Computed values

Crystal; Symmetry; Case; Method; Energy relative to the R-3m ordering with 29% unlike pairs [meV per atom]
Pb5SSe2Te2; #166; R-3m order with 14% unlike pairs; PBEsol; 0.097